Simulation summary

In3Au2Sb5 (C2/m) by r2SCAN -> average distance from Sb to its 6 nearest neighbors 2.975 angstrom
In4Sb2Te9 (C2/m) by r2SCAN+D3(BJ) -> average distance from Sb to its 6 nearest neighbors 3.049 angstrom, average distance from In to its 6 nearest neighbors 3.014 angstrom
Bi2Sb2SeTe5 (P2/m) by r2SCAN+D3(BJ) -> average distance from Sb to its 6 nearest neighbors 3.042 angstrom, average distance from Bi to its 6 nearest neighbors 3.111 angstrom
In3Au2Sb3P2 (C2/m) by r2SCAN -> average distance from Sb to its 6 nearest neighbors 2.969 angstrom, average distance from P to its 6 nearest neighbors 2.723 angstrom